First-principles data

[transition-state theory on r²SCAN+rVV10 (no better than guessing on published processes)] clean tungsten (110) versus OH-terminated amorphous SiO₂ (4.1 OH/nm²), initial uptake of HfCl4 after the inhibitor HCOOH (100 Pa; a layer with a one-molecule gap in each cell wherever it stays), 10 Pa precursor partial pressure (remark: this method missed its lab check on sticking probabilities; first steps on ideal surfaces, not a film's selectivity; one patch of a glass that a learned potential made; the slab has a lower form; this approach missed its lab check on selectivity; uptake on SiO2 may be too low; uptake on W(110) is rough): log10 of the uptake rate on W(110) over that on SiO2 (150 °C) = 0.0